Simulation summary

Crystal & Space group & Case & Theory & Result \\
\hline
GeMn2 & P6_3/mmc & silver on the manganese site (Ag_Mn) (11-fold site), 25% Ag & PBEsol+SOC & N(E) within ~0.4 eV of EF 0.903 states/eV per atom; net magnetic moment of the simulation cell (spin only) 10.24 μ_B; maximum atom-resolved spin moment 3.518 μ_B; largest absolute orbital contribution to an atom's magnetic moment 0.038 μ_B \\
CaNi4O8 & R-3m & - & WC & N(E) within ~0.4 eV of EF 0.591 states/eV per atom; spin polarisation near the Fermi level 29.28 %; maximum atom-resolved spin moment 1.302 μ_B \\
PtAu2 & I4/mmm & - & mTASK & N(E) within ~0.4 eV of EF 0.398 states/eV per atom \\
Au3Cr & I4/mmm & - & DFT (r2SCAN) & N(E) within ~0.4 eV of EF 0.278 states/eV per atom; maximum atom-resolved spin moment 3.964 μ_B \\